Calculated properties

NbTe4 (C2/c), Rh substituting for Nb, 1 in 8; PBEsol; computed occupied-unoccupied gap: 0.000 eV
titanium tin platinum sulfide TiSnPt2S8 (P3m1), phosphorus atom occupying a sulfur lattice site (site 5 of 8), 1 in 32; rVV10; computed occupied-unoccupied gap: 0.000 eV
UI2O8 (P21/c), chlorine atom occupying an oxygen lattice site (site 2 of 4), 1 in 32; DD-r2SCANH; computed occupied-unoccupied gap: 3.606 eV; cell spin magnetic moment: 1 Bohr magnetons; largest atomic spin magnetic moment: 1.088 Bohr magnetons
Sn3Ge5Se2Te6 (Cm), neutral selenium on the tin site (site 1 of 3), 48-atom cell; M06-SX; computed occupied-unoccupied gap: 0.124 eV
yttrium scandium indium nitride Y3Sc4InN8 (P-4m2), phosphorus atom occupying a nitrogen lattice site (site 2 of 4), 1 in 16; LDA; computed occupied-unoccupied gap: 0.038 eV
magnesium lead tin selenide MgPb3Sn2Se6 (P3m1), neutral lead on the selenium site (site 6 of 6), 36-atom cell; r2SCANh (remark: doubtful: the moment doesn't fit the electron count, so bands are partly filled on this k-mesh); computed occupied-unoccupied gap: 0.000 eV; cell spin magnetic moment: 1.5 Bohr magnetons; largest atomic spin magnetic moment: 0.290 Bohr magnetons
rubidium copper titanium sulfide Rb2Cu2TiS4 (P42/mcm), antimony atom occupying a titanium lattice site, 1 in 4; PBEsol; computed occupied-unoccupied gap: 0.000 eV
Si8Ge3Sn5 (P1), lead atom occupying a tin lattice site (next to 1 Ge and 3 Si), 1 in 10; PBEsol; computed occupied-unoccupied gap: 0.000 eV
In6P3As2Sb (Pm), neutral arsenic self-interstitial, 24-atom cell; HSE06; computed occupied-unoccupied gap: 0.000 eV
indium gallium aluminum antimonide InGaAlSb3 (P3m1), neutral indium monovacancy (site 2 of 2), 36-atom cell; r2SCAN (remark: doubtful: the moment doesn't fit the electron count, so bands are partly filled on this k-mesh); computed occupied-unoccupied gap: 0.000 eV
titanium gallium oxide Ti6Ga2O (Fm-3m), neutral gallium monovacancy, 36-atom cell; HSE06 (remark: doubtful: the moment doesn't fit the electron count, so bands are partly filled on this k-mesh); computed occupied-unoccupied gap: 0.000 eV; cell spin magnetic moment: 1.5 Bohr magnetons; largest atomic spin magnetic moment: 0.086 Bohr magnetons
In3Ga4P5As2 (R3m), silicon atom occupying a gallium lattice site (site 3 of 4), 1 in 12; r2SCAN; computed occupied-unoccupied gap: 0.000 eV; computed widest gap in the density of states around E_F: 0.250 eV
hafnium titanium palladium arsenide Hf2TiPd4As4 (P1), lutetium atom occupying a hafnium lattice site (15-fold site), 1 in 6; MS0; computed occupied-unoccupied gap: 0.000 eV
NiBiAsO5 (P-1), neutral bismuth monovacancy, 32-atom cell; DD-r2SCANH; computed occupied-unoccupied gap: 1.637 eV; cell spin magnetic moment: 5 Bohr magnetons; largest atomic spin magnetic moment: 1.727 Bohr magnetons
Si2CN4 (Aea2), iridium atom occupying a silicon lattice site, 1 in 8; mBJ; computed occupied-unoccupied gap: 1.157 eV
K2ZnSi2O6 (C2221), nitrogen atom occupying an oxygen lattice site (site 1 of 4), 1 in 24; HSE06; computed occupied-unoccupied gap: 2.919 eV; cell spin magnetic moment: 1 Bohr magnetons; largest atomic spin magnetic moment: 0.598 Bohr magnetons
HfSi2C3 (P3m1), Al substituting for Si (site 4 of 4), 25% Al; r2SCAN; computed occupied-unoccupied gap: 0.000 eV
Zr3GeO8 (I-42m), Cu substituting for Zr (4-fold site), 1 in 12; r2SCAN50; computed occupied-unoccupied gap: 5.598 eV; cell spin magnetic moment: 1 Bohr magnetons; largest atomic spin magnetic moment: 0.881 Bohr magnetons
Ca2VO3 (C2/m), Zr substituting for V, 1 in 8; PBEsol (remark: doubtful: the moment doesn't fit the electron count, so bands are partly filled on this k-mesh); computed occupied-unoccupied gap: 0.000 eV
potassium chromium selenide KCr5Se8 (C2/m), neutral chromium monovacancy (site 3 of 3), 28-atom cell; M06-SX (remark: doubtful); computed occupied-unoccupied gap: 0.000 eV; cell spin magnetic moment: 24 Bohr magnetons
HfSn3S6Se2 (Pm), neutral hafnium self-interstitial, 24-atom cell; r2SCAN+D3(BJ); computed occupied-unoccupied gap: 0.000 eV
ZnInGeN3 (P21), neutral Zn vacancy, 36-atom cell; HSE06; computed occupied-unoccupied gap: 1.157 eV; cell spin magnetic moment: 2 Bohr magnetons; largest atomic spin magnetic moment: 0.667 Bohr magnetons
strontium metasilicate (Pm-3m), iridium atom occupying a silicon lattice site, 1 in 8; HSE06 (remark: doubtful: the run may have ended in a false, metastable or unconverged electronic or spin state); computed occupied-unoccupied gap: 1.234 eV
copper manganese tungsten selenide Cu6MnWSe8 (P-4m2), arsenic atom occupying a selenium lattice site (next to 3 Cu and 1 Mn), 1 in 16; HSE06; computed occupied-unoccupied gap: 0.174 eV; cell spin magnetic moment: 5 Bohr magnetons; largest atomic spin magnetic moment: 3.867 Bohr magnetons
silver indium selenide (R-3m), cobalt atom occupying a silver lattice site, 1 in 7; r2SCAN; computed occupied-unoccupied gap: 0.000 eV
HfPt2Se3Te3 (Cm), P substituting for Te (site 3 of 3), 1 in 12; optB88-vdW; computed occupied-unoccupied gap: 0.000 eV
zircon-type hafnium silicate, ruthenium atom occupying a hafnium lattice site, 1 in 8; DD-r2SCANH; computed occupied-unoccupied gap: 4.282 eV; cell spin magnetic moment: 4 Bohr magnetons; largest atomic spin magnetic moment: 2.785 Bohr magnetons
Cu2ZnSnSe4 (I-42m), Pt substituting for Sn, 1 in 4; vdW-DF-cx; computed occupied-unoccupied gap: 0.000 eV
platinum(II) sulfide (P42/m), carbon atom occupying a sulfur lattice site, 1 in 16; PBEsol (remark: doubtful: this method may have relaxed the cell to another structure than the given one); computed occupied-unoccupied gap: 0.000 eV
magnesium molybdenum oxide Mg3MoO6 (R3), gold atom occupying a magnesium lattice site (site 2 of 3), 4.76% Au; HSE06; computed occupied-unoccupied gap: 1.016 eV; cell spin magnetic moment: 1 Bohr magnetons; largest atomic spin magnetic moment: 0.540 Bohr magnetons
cuprous aluminum tetrachloride (I-4), titanium atom occupying an aluminum lattice site, 1 in 5; r2SCAN0; computed occupied-unoccupied gap: 3.664 eV; cell spin magnetic moment: 1 Bohr magnetons; largest atomic spin magnetic moment: 0.857 Bohr magnetons
Ba-Al-Sn compound Ba3Al2Sn3 (P21/m), neutral barium monovacancy (12-fold site), 32-atom cell; PBE0; computed occupied-unoccupied gap: 0.000 eV; cell spin magnetic moment: 0.000 Bohr magnetons; largest atomic spin magnetic moment: 0.033 Bohr magnetons